| Crystal | Space group | Functional | Mean electron effective mass [electron masses] |
|---|---|---|---|
| InTlRb2Se4 | I-4, #82 | r²SCAN+rVV10 | 0.35 |